First-principles data

BEEF-vdW on rev-vdW-DF2 geometries gives an ordered monolayer of the thiol C8H18S (R-SH → RS* + ½ H2, R = octyl) on clean Co(0001) (grafting density 3.81 molecules/nm², 1 per simulation cell) (remark: not checked against measurements; uncertain by about 0.2 μB) a change in the ferromagnetic slab's spin moment on coating of -0.5 μB per molecule.